We ran binary-encounter-Bethe (BEB) theory on Hartree-Fock orbitals with an ωB97M-V threshold on gaseous HfF4(OMe2) (name: (dimethyl ether)tetrafluorohafnium) (remark: not checked against measurements; Hartree-Fock's electronic state may differ from DFT's) and found that its Maxwellian-averaged ionization rate coefficient at an electron temperature of 2 eV is 4.7e-17 m³/s, its Maxwellian-averaged ionization rate coefficient at an electron temperature of 3 eV is 6.7e-16 m³/s, its Maxwellian-averaged ionization rate coefficient at an electron temperature of 5 eV is 7.2e-15 m³/s and its Maxwellian-averaged ionization rate coefficient at an electron temperature of 10 eV is 5.7e-14 m³/s.
When gaseous GeCl2(OH2) (name: aquadichlorogermanium) is calculated with binary-encounter-Bethe (BEB) theory on Hartree-Fock orbitals with an ωB97M-V threshold (remark: not checked against measurements), the Maxwellian-averaged ionization rate coefficient at an electron temperature of 2 eV is 2.9e-16 m³/s, the Maxwellian-averaged ionization rate coefficient at an electron temperature of 3 eV is 2.5e-15 m³/s, the Maxwellian-averaged ionization rate coefficient at an electron temperature of 5 eV is 1.6e-14 m³/s and the Maxwellian-averaged ionization rate coefficient at an electron temperature of 10 eV is 8.5e-14 m³/s.
We ran binary-encounter-Bethe (BEB) theory on Hartree-Fock orbitals with an ωB97M-V threshold on gaseous SiF4(NHMe2) (name: (dimethylamine)tetrafluorosilicon) (remark: not checked against measurements) and found that its Maxwellian-averaged ionization rate coefficient at an electron temperature of 2 eV is 5e-17 m³/s, its Maxwellian-averaged ionization rate coefficient at an electron temperature of 3 eV is 6.8e-16 m³/s, its Maxwellian-averaged ionization rate coefficient at an electron temperature of 5 eV is 7.1e-15 m³/s and its Maxwellian-averaged ionization rate coefficient at an electron temperature of 10 eV is 5.6e-14 m³/s.
When gaseous P(OMe)3 (name: trimethoxyphosphine) is calculated with binary-encounter-Bethe (BEB) theory on Hartree-Fock orbitals with an ωB97M-V threshold (remark: not checked against measurements), the Maxwellian-averaged ionization rate coefficient at an electron temperature of 2 eV is 2.7e-16 m³/s, the Maxwellian-averaged ionization rate coefficient at an electron temperature of 3 eV is 2.2e-15 m³/s, the Maxwellian-averaged ionization rate coefficient at an electron temperature of 5 eV is 1.5e-14 m³/s and the Maxwellian-averaged ionization rate coefficient at an electron temperature of 10 eV is 8.9e-14 m³/s.
We ran binary-encounter-Bethe (BEB) theory on Hartree-Fock orbitals with an ωB97M-V threshold on gaseous GaH2(NiPr2) (name: (diisopropylamido)dihydridogallium) (remark: not checked against measurements) and found that its Maxwellian-averaged ionization rate coefficient at an electron temperature of 2 eV is 5.7e-16 m³/s, its Maxwellian-averaged ionization rate coefficient at an electron temperature of 3 eV is 4.1e-15 m³/s, its Maxwellian-averaged ionization rate coefficient at an electron temperature of 5 eV is 2.7e-14 m³/s and its Maxwellian-averaged ionization rate coefficient at an electron temperature of 10 eV is 1.4e-13 m³/s.
We ran binary-encounter-Bethe (BEB) theory on Hartree-Fock orbitals with an ωB97M-V threshold on gaseous SiH3I (name: iodosilane) (remark: not checked against measurements) and found that its Maxwellian-averaged ionization rate coefficient at an electron temperature of 2 eV is 4.8e-16 m³/s, its Maxwellian-averaged ionization rate coefficient at an electron temperature of 3 eV is 3.4e-15 m³/s, its Maxwellian-averaged ionization rate coefficient at an electron temperature of 5 eV is 1.9e-14 m³/s and its Maxwellian-averaged ionization rate coefficient at an electron temperature of 10 eV is 8.6e-14 m³/s.
When gaseous MgCl(OiPr) (name: chloro(isopropoxo)magnesium) is calculated with binary-encounter-Bethe (BEB) theory on Hartree-Fock orbitals with an ωB97M-V threshold (remark: not checked against measurements), the Maxwellian-averaged ionization rate coefficient at an electron temperature of 2 eV is 3.6e-16 m³/s, the Maxwellian-averaged ionization rate coefficient at an electron temperature of 3 eV is 3e-15 m³/s, the Maxwellian-averaged ionization rate coefficient at an electron temperature of 5 eV is 2e-14 m³/s and the Maxwellian-averaged ionization rate coefficient at an electron temperature of 10 eV is 1.1e-13 m³/s.
We ran binary-encounter-Bethe (BEB) theory on Hartree-Fock orbitals with an ωB97M-V threshold on gaseous GaH2(NHMe) (name: dihydrido(methylamido)gallium) (remark: not checked against measurements) and found that its Maxwellian-averaged ionization rate coefficient at an electron temperature of 2 eV is 2.9e-16 m³/s, its Maxwellian-averaged ionization rate coefficient at an electron temperature of 3 eV is 2.1e-15 m³/s, its Maxwellian-averaged ionization rate coefficient at an electron temperature of 5 eV is 1.3e-14 m³/s and its Maxwellian-averaged ionization rate coefficient at an electron temperature of 10 eV is 6.4e-14 m³/s.
We ran binary-encounter-Bethe (BEB) theory on Hartree-Fock orbitals with an ωB97M-V threshold on gaseous IrCp(C2Me2)(CO) (name: (2-butyne)(carbonyl)(cyclopentadienyl)iridium) (remark: not checked against measurements; Hartree-Fock's electronic state may differ from DFT's) and found that its Maxwellian-averaged ionization rate coefficient at an electron temperature of 2 eV is 1.3e-15 m³/s, its Maxwellian-averaged ionization rate coefficient at an electron temperature of 3 eV is 8e-15 m³/s, its Maxwellian-averaged ionization rate coefficient at an electron temperature of 5 eV is 4.3e-14 m³/s and its Maxwellian-averaged ionization rate coefficient at an electron temperature of 10 eV is 2e-13 m³/s.
When gaseous GeBr (name: bromogermylidyne radical) is calculated with binary-encounter-Bethe (BEB) theory on Hartree-Fock orbitals with an ωB97M-V threshold (remark: not checked against measurements), the Maxwellian-averaged ionization rate coefficient at an electron temperature of 2 eV is 7.5e-16 m³/s, the Maxwellian-averaged ionization rate coefficient at an electron temperature of 3 eV is 4.1e-15 m³/s, the Maxwellian-averaged ionization rate coefficient at an electron temperature of 5 eV is 2e-14 m³/s and the Maxwellian-averaged ionization rate coefficient at an electron temperature of 10 eV is 7.9e-14 m³/s.
We ran binary-encounter-Bethe (BEB) theory on Hartree-Fock orbitals with an ωB97M-V threshold on gaseous Hf(SiMe3)(OMe)3 (name: trimethoxo(trimethylsilyl)hafnium) (remark: not checked against measurements; Hartree-Fock's electronic state may differ from DFT's) and found that its Maxwellian-averaged ionization rate coefficient at an electron temperature of 2 eV is 9.8e-16 m³/s, its Maxwellian-averaged ionization rate coefficient at an electron temperature of 3 eV is 6.5e-15 m³/s, its Maxwellian-averaged ionization rate coefficient at an electron temperature of 5 eV is 3.9e-14 m³/s and its Maxwellian-averaged ionization rate coefficient at an electron temperature of 10 eV is 2e-13 m³/s.
When gaseous AlH(OH) (name: hydrido(hydroxo)aluminium) is calculated with binary-encounter-Bethe (BEB) theory on Hartree-Fock orbitals with an ωB97M-V threshold (remark: not checked against measurements), the Maxwellian-averaged ionization rate coefficient at an electron temperature of 2 eV is 4.4e-16 m³/s, the Maxwellian-averaged ionization rate coefficient at an electron temperature of 3 eV is 2.4e-15 m³/s, the Maxwellian-averaged ionization rate coefficient at an electron temperature of 5 eV is 1.1e-14 m³/s and the Maxwellian-averaged ionization rate coefficient at an electron temperature of 10 eV is 4.6e-14 m³/s.
When gaseous GaH3(thf) (name: trihydrido(tetrahydrofuran)gallium) is calculated with binary-encounter-Bethe (BEB) theory on Hartree-Fock orbitals with an ωB97M-V threshold (remark: not checked against measurements), the Maxwellian-averaged ionization rate coefficient at an electron temperature of 2 eV is 3.7e-16 m³/s, the Maxwellian-averaged ionization rate coefficient at an electron temperature of 3 eV is 2.9e-15 m³/s, the Maxwellian-averaged ionization rate coefficient at an electron temperature of 5 eV is 1.9e-14 m³/s and the Maxwellian-averaged ionization rate coefficient at an electron temperature of 10 eV is 1e-13 m³/s.
When gaseous ZnCl(Me-amd) (name: chloro(N,N'-dimethylacetamidinato)zinc) is calculated with binary-encounter-Bethe (BEB) theory on Hartree-Fock orbitals with an ωB97M-V threshold (remark: not checked against measurements), the Maxwellian-averaged ionization rate coefficient at an electron temperature of 2 eV is 5.5e-16 m³/s, the Maxwellian-averaged ionization rate coefficient at an electron temperature of 3 eV is 3.9e-15 m³/s, the Maxwellian-averaged ionization rate coefficient at an electron temperature of 5 eV is 2.4e-14 m³/s and the Maxwellian-averaged ionization rate coefficient at an electron temperature of 10 eV is 1.3e-13 m³/s.
When gaseous NiCp2 (name: bis(cyclopentadienyl)nickel) is calculated with binary-encounter-Bethe (BEB) theory on Hartree-Fock orbitals with an ωB97M-V threshold (remark: not checked against measurements; its ionization threshold is unsure; Hartree-Fock's electronic state may differ from DFT's), the Maxwellian-averaged ionization rate coefficient at an electron temperature of 2 eV is 1.4e-15 m³/s, the Maxwellian-averaged ionization rate coefficient at an electron temperature of 3 eV is 7.8e-15 m³/s, the Maxwellian-averaged ionization rate coefficient at an electron temperature of 5 eV is 3.9e-14 m³/s and the Maxwellian-averaged ionization rate coefficient at an electron temperature of 10 eV is 1.8e-13 m³/s.
When gaseous IrCp(CO)2 (name: dicarbonyl(cyclopentadienyl)iridium) is calculated with binary-encounter-Bethe (BEB) theory on Hartree-Fock orbitals with an ωB97M-V threshold (remark: not checked against measurements; Hartree-Fock's electronic state may differ from DFT's), the Maxwellian-averaged ionization rate coefficient at an electron temperature of 2 eV is 7.9e-16 m³/s, the Maxwellian-averaged ionization rate coefficient at an electron temperature of 3 eV is 4.9e-15 m³/s, the Maxwellian-averaged ionization rate coefficient at an electron temperature of 5 eV is 2.8e-14 m³/s and the Maxwellian-averaged ionization rate coefficient at an electron temperature of 10 eV is 1.4e-13 m³/s.
We ran binary-encounter-Bethe (BEB) theory on Hartree-Fock orbitals with an ωB97M-V threshold on gaseous SiEtF (name: ethylfluorosilicon) (remark: not checked against measurements) and found that its Maxwellian-averaged ionization rate coefficient at an electron temperature of 2 eV is 3.5e-16 m³/s, its Maxwellian-averaged ionization rate coefficient at an electron temperature of 3 eV is 2.3e-15 m³/s, its Maxwellian-averaged ionization rate coefficient at an electron temperature of 5 eV is 1.3e-14 m³/s and its Maxwellian-averaged ionization rate coefficient at an electron temperature of 10 eV is 6.6e-14 m³/s.
We ran binary-encounter-Bethe (BEB) theory on Hartree-Fock orbitals with an ωB97M-V threshold on gaseous ZrBr4 (name: zirconium tetrabromide) (remark: not checked against measurements; Hartree-Fock's electronic state may differ from DFT's) and found that its Maxwellian-averaged ionization rate coefficient at an electron temperature of 2 eV is 4.4e-16 m³/s, its Maxwellian-averaged ionization rate coefficient at an electron temperature of 3 eV is 4.2e-15 m³/s, its Maxwellian-averaged ionization rate coefficient at an electron temperature of 5 eV is 2.9e-14 m³/s and its Maxwellian-averaged ionization rate coefficient at an electron temperature of 10 eV is 1.5e-13 m³/s.
When gaseous AsCl2(NEt2) (name: dichloro(diethylamino)arsine) is calculated with binary-encounter-Bethe (BEB) theory on Hartree-Fock orbitals with an ωB97M-V threshold (remark: not checked against measurements), the Maxwellian-averaged ionization rate coefficient at an electron temperature of 2 eV is 4.6e-16 m³/s, the Maxwellian-averaged ionization rate coefficient at an electron temperature of 3 eV is 3.9e-15 m³/s, the Maxwellian-averaged ionization rate coefficient at an electron temperature of 5 eV is 2.7e-14 m³/s and the Maxwellian-averaged ionization rate coefficient at an electron temperature of 10 eV is 1.5e-13 m³/s.
We ran binary-encounter-Bethe (BEB) theory on Hartree-Fock orbitals with an ωB97M-V threshold on gaseous Zn(allyl) (name: (allyl)zinc) (remark: not checked against measurements) and found that its Maxwellian-averaged ionization rate coefficient at an electron temperature of 2 eV is 9.6e-16 m³/s, its Maxwellian-averaged ionization rate coefficient at an electron temperature of 3 eV is 4.9e-15 m³/s, its Maxwellian-averaged ionization rate coefficient at an electron temperature of 5 eV is 2.2e-14 m³/s and its Maxwellian-averaged ionization rate coefficient at an electron temperature of 10 eV is 9e-14 m³/s.
We ran binary-encounter-Bethe (BEB) theory on Hartree-Fock orbitals with an ωB97M-V threshold on gaseous Zn(iPr)2 (name: diisopropylzinc) (remark: not checked against measurements) and found that its Maxwellian-averaged ionization rate coefficient at an electron temperature of 2 eV is 5.9e-16 m³/s, its Maxwellian-averaged ionization rate coefficient at an electron temperature of 3 eV is 4.2e-15 m³/s, its Maxwellian-averaged ionization rate coefficient at an electron temperature of 5 eV is 2.6e-14 m³/s and its Maxwellian-averaged ionization rate coefficient at an electron temperature of 10 eV is 1.3e-13 m³/s.
When gaseous WF(NH2) (name: amidofluorotungsten) is calculated with binary-encounter-Bethe (BEB) theory on Hartree-Fock orbitals with an ωB97M-V threshold (remark: not checked against measurements; Hartree-Fock's electronic state may differ from DFT's; a ground state's spin is unsure), the Maxwellian-averaged ionization rate coefficient at an electron temperature of 2 eV is 5.4e-16 m³/s, the Maxwellian-averaged ionization rate coefficient at an electron temperature of 3 eV is 3.1e-15 m³/s, the Maxwellian-averaged ionization rate coefficient at an electron temperature of 5 eV is 1.5e-14 m³/s and the Maxwellian-averaged ionization rate coefficient at an electron temperature of 10 eV is 6.6e-14 m³/s.
When gaseous PHCl2 (name: dichlorophosphine) is calculated with binary-encounter-Bethe (BEB) theory on Hartree-Fock orbitals with an ωB97M-V threshold (remark: not checked against measurements), the Maxwellian-averaged ionization rate coefficient at an electron temperature of 2 eV is 2e-16 m³/s, the Maxwellian-averaged ionization rate coefficient at an electron temperature of 3 eV is 1.8e-15 m³/s, the Maxwellian-averaged ionization rate coefficient at an electron temperature of 5 eV is 1.3e-14 m³/s and the Maxwellian-averaged ionization rate coefficient at an electron temperature of 10 eV is 6.8e-14 m³/s.
When gaseous AlH(NH2) (name: amidohydridoaluminium) is calculated with binary-encounter-Bethe (BEB) theory on Hartree-Fock orbitals with an ωB97M-V threshold (remark: not checked against measurements), the Maxwellian-averaged ionization rate coefficient at an electron temperature of 2 eV is 5.9e-16 m³/s, the Maxwellian-averaged ionization rate coefficient at an electron temperature of 3 eV is 3.2e-15 m³/s, the Maxwellian-averaged ionization rate coefficient at an electron temperature of 5 eV is 1.5e-14 m³/s and the Maxwellian-averaged ionization rate coefficient at an electron temperature of 10 eV is 5.9e-14 m³/s.
When gaseous AlMe2(NCO) (name: (isocyanato)dimethylaluminium) is calculated with binary-encounter-Bethe (BEB) theory on Hartree-Fock orbitals with an ωB97M-V threshold (remark: not checked against measurements), the Maxwellian-averaged ionization rate coefficient at an electron temperature of 2 eV is 2e-16 m³/s, the Maxwellian-averaged ionization rate coefficient at an electron temperature of 3 eV is 1.9e-15 m³/s, the Maxwellian-averaged ionization rate coefficient at an electron temperature of 5 eV is 1.4e-14 m³/s and the Maxwellian-averaged ionization rate coefficient at an electron temperature of 10 eV is 7.9e-14 m³/s.
When gaseous SeO2(OH) (name: hydroxodioxoselenium) is calculated with binary-encounter-Bethe (BEB) theory on Hartree-Fock orbitals with an ωB97M-V threshold (remark: not checked against measurements; its ionization threshold is unsure), the Maxwellian-averaged ionization rate coefficient at an electron temperature of 2 eV is 4.8e-17 m³/s, the Maxwellian-averaged ionization rate coefficient at an electron temperature of 3 eV is 5.7e-16 m³/s, the Maxwellian-averaged ionization rate coefficient at an electron temperature of 5 eV is 5.1e-15 m³/s and the Maxwellian-averaged ionization rate coefficient at an electron temperature of 10 eV is 3.4e-14 m³/s.
When gaseous Ti(NH2) (name: amidotitanium) is calculated with binary-encounter-Bethe (BEB) theory on Hartree-Fock orbitals with an ωB97M-V threshold (remark: not checked against measurements; Hartree-Fock's electronic state may differ from DFT's), the Maxwellian-averaged ionization rate coefficient at an electron temperature of 2 eV is 1.7e-15 m³/s, the Maxwellian-averaged ionization rate coefficient at an electron temperature of 3 eV is 6.8e-15 m³/s, the Maxwellian-averaged ionization rate coefficient at an electron temperature of 5 eV is 2.4e-14 m³/s and the Maxwellian-averaged ionization rate coefficient at an electron temperature of 10 eV is 7.9e-14 m³/s.
We ran binary-encounter-Bethe (BEB) theory on Hartree-Fock orbitals with an ωB97M-V threshold on gaseous ScCl (name: scandium monochloride) (remark: not checked against measurements; its ionization threshold is unsure; Hartree-Fock's electronic state may differ from DFT's; a ground state's spin is unsure; spin-contaminated) and found that its Maxwellian-averaged ionization rate coefficient at an electron temperature of 2 eV is 1.5e-15 m³/s, its Maxwellian-averaged ionization rate coefficient at an electron temperature of 3 eV is 6.3e-15 m³/s, its Maxwellian-averaged ionization rate coefficient at an electron temperature of 5 eV is 2.4e-14 m³/s and its Maxwellian-averaged ionization rate coefficient at an electron temperature of 10 eV is 8.3e-14 m³/s.
We ran binary-encounter-Bethe (BEB) theory on Hartree-Fock orbitals with an ωB97M-V threshold on gaseous FeCpCl(CO) (name: carbonylchloro(cyclopentadienyl)iron) (remark: not checked against measurements; Hartree-Fock's electronic state may differ from DFT's; a ground state's spin is unsure) and found that its Maxwellian-averaged ionization rate coefficient at an electron temperature of 2 eV is 5.8e-16 m³/s, its Maxwellian-averaged ionization rate coefficient at an electron temperature of 3 eV is 4.1e-15 m³/s, its Maxwellian-averaged ionization rate coefficient at an electron temperature of 5 eV is 2.4e-14 m³/s and its Maxwellian-averaged ionization rate coefficient at an electron temperature of 10 eV is 1.2e-13 m³/s.
When gaseous CH2FCF2 (name: 1,1,2-trifluoroethyl radical) is calculated with binary-encounter-Bethe (BEB) theory on Hartree-Fock orbitals with an ωB97M-V threshold (remark: not checked against measurements), the Maxwellian-averaged ionization rate coefficient at an electron temperature of 2 eV is 5.1e-17 m³/s, the Maxwellian-averaged ionization rate coefficient at an electron temperature of 3 eV is 4.4e-16 m³/s, the Maxwellian-averaged ionization rate coefficient at an electron temperature of 5 eV is 3.6e-15 m³/s and the Maxwellian-averaged ionization rate coefficient at an electron temperature of 10 eV is 2.7e-14 m³/s.
We ran binary-encounter-Bethe (BEB) theory on Hartree-Fock orbitals with an ωB97M-V threshold on gaseous B(CH2Ph)Cl2 (name: (benzyl)dichloroborane) (remark: not checked against measurements) and found that its Maxwellian-averaged ionization rate coefficient at an electron temperature of 2 eV is 5.9e-16 m³/s, its Maxwellian-averaged ionization rate coefficient at an electron temperature of 3 eV is 4.5e-15 m³/s, its Maxwellian-averaged ionization rate coefficient at an electron temperature of 5 eV is 2.8e-14 m³/s and its Maxwellian-averaged ionization rate coefficient at an electron temperature of 10 eV is 1.5e-13 m³/s.
When gaseous Ti(iPr)Cl3 (name: trichloro(isopropyl)titanium) is calculated with binary-encounter-Bethe (BEB) theory on Hartree-Fock orbitals with an ωB97M-V threshold (remark: not checked against measurements; Hartree-Fock's electronic state may differ from DFT's), the Maxwellian-averaged ionization rate coefficient at an electron temperature of 2 eV is 2.8e-16 m³/s, the Maxwellian-averaged ionization rate coefficient at an electron temperature of 3 eV is 2.8e-15 m³/s, the Maxwellian-averaged ionization rate coefficient at an electron temperature of 5 eV is 2.2e-14 m³/s and the Maxwellian-averaged ionization rate coefficient at an electron temperature of 10 eV is 1.3e-13 m³/s.